Formula	Space group	System	Method	Remark	Midgap formation energy [eV]
Hg2GeO4	Fddd	N_O center, atomic chemical potentials pinned by the products of host decomposition	r2SCAN+rVV10 with HSE06 band edges	-	4.20
Na2Ge3P3	C2/m	C_P center, Wyckoff position 4i (0.37, 0, 0.44), at the chemical potential limit that most favours the defect	r2SCAN with HSE06 band edges	further charges may be stable	2.06
6H-silicon carbide	P6_3mc	H_i center, at the chemical potential limit most favorable to the defect	r2SCAN with HSE06 band edges	-	2.77
α-gallium(III) oxide	-	S_O center, at the chemical potential limit most favorable to the defect	r2SCAN with HSE06 band edges	further charges may be stable	2.71
InTe	R3m	In vacancy, site 3a at 0 0 0.1, in the growth that favours it most	r2SCAN+rVV10 with HSE06 band edges	further charges may be stable	0.83
CsMgH3	R-3m	Cu_i center, atomic chemical potentials pinned by the products of host decomposition	r2SCAN with HSE06 band edges	-	1.07
Hf2RhIrAs2	Pm	C_As center, Wyckoff site 1b, x = 0.12, y = 0.5, z = 0.88, growth conditions minimizing the defect formation energy	r2SCAN with HSE06 band edges	further charges may be stable	5.14
ordered Hg0.5Cd0.5S	Pmn2_1	Li_Hg center, at the chemical potential limit most favorable to the defect	r2SCAN+rVV10 with HSE06 band edges	-	0.33